| formula | space group | method | calculated Eg [eV] |
|---|---|---|---|
| cubic ordered Cd0.25Zn0.75Te | P-43m | HSEsol | 2.0 |